| Formula | Space group | System | Theory | Remark | Hole mass (harmonic mean over directions) [m_e] |
|---|---|---|---|---|---|
| S2As2O9 | P21/c | at 2 GPa | optB88-vdW | doubtful | 2.314 |